DFT results

| crystal | space group | case | functional | total (electronic + ionic) dielectric constant passed to AMSET | effective polar phonon frequency in energy units [meV] |
|---|---|---|---|---|---|
| tetragonal KAgCl2 | P4/mmm | temperature: 300, carriers: holes, doping: 19 | phonons at Γ and the response to a field (r2SCAN+rVV10) | 6.4 | 20 |